Calculated properties

compound; space group; case; theory; result
InNa; Fd-3m, cubic; (001) plane strained biaxially by +2.4%; r2SCAN meta-GGA; "D(E) averaged from about 0.2 eV below to about 0.2 eV above EF 0.168 states/eV per atom; average Fermi velocity 7.483 10⁵ m/s; elastic strain energy 3.321 meV/atom; average in-plane normal stress (+ tensile, − compressive) 0.864 GPa"
YCaGeH; P-6m2, hexagonal; -; DFT-LDA; D(E) averaged from about 0.2 eV below to about 0.2 eV above EF 0.128 states/eV per atom
purple plague (AuAl2); -; -; r2SCAN meta-GGA; "D(E) averaged from about 0.2 eV below to about 0.2 eV above EF 0.288 states/eV per atom; average Fermi velocity 11.36 10⁵ m/s"
NbW; Pm-3m, cubic; -; AM05; D(E) averaged from about 0.2 eV below to about 0.2 eV above EF 0.584 states/eV per atom
NaCl-type zirconium monoboride; -; using the ZrC cell parameters; DFT-LDA; "D(E) averaged from about 0.2 eV below to about 0.2 eV above EF 0.511 states/eV per atom; average Fermi velocity 6.935 10⁵ m/s"
L12 SnPt3; Pm-3m, cubic; biaxially strained by +2% in the (001) plane, cell otherwise fixed; r²SCAN+SOC; "D(E) averaged from about 0.2 eV below to about 0.2 eV above EF 0.291 states/eV per atom; average Fermi velocity 2.639 10⁵ m/s; elastic strain energy 18.18 meV/atom; average in-plane normal stress (+ tensile, − compressive) 8.448 GPa"
Ti2NbCN2; I4mm; -; GGA-PBEsol; "D(E) averaged from about 0.2 eV below to about 0.2 eV above EF 0.313 states/eV per atom; G_VRH 199.7 GPa; E_VRH 489.4 GPa; elastic constant C11 570.7 GPa; elastic constant C12 227.6 GPa; elastic constant C13 117.5 GPa"
GaAlSb2; C222; -; DFT-LDA; "D(E) averaged from about 0.2 eV below to about 0.2 eV above EF 0.364 states/eV per atom; average Fermi velocity 10.26 10⁵ m/s; isotropically averaged Drude plasma energy 7.240 eV; orientationally averaged ρλ figure of merit 11.44 10⁻¹⁶ Ω m²"
C15 Pt2Ca; -; -; r2SCAN meta-GGA; D(E) averaged from about 0.2 eV below to about 0.2 eV above EF 0.652 states/eV per atom
Y2Si; R-3m; -; DFT-LDA; "D(E) averaged from about 0.2 eV below to about 0.2 eV above EF 1.217 states/eV per atom; average Fermi velocity 2.343 10⁵ m/s; isotropically averaged Drude plasma energy 2.853 eV; bare in-plane plasma frequency ωp,ab 2.888 eV; Drude plasma energy ħω_p along the c axis 2.781 eV; orientationally averaged ρλ figure of merit 19.75 10⁻¹⁶ Ω m²"
Zr3CN; R3m; -; PW91; D(E) averaged from about 0.2 eV below to about 0.2 eV above EF 0.692 states/eV per atom
tantalum phosphide; P-6m2, hexagonal; using the MoP cell parameters; vdW-DF-C09; "D(E) averaged from about 0.2 eV below to about 0.2 eV above EF 0.153 states/eV per atom; average Fermi velocity 4.510 10⁵ m/s"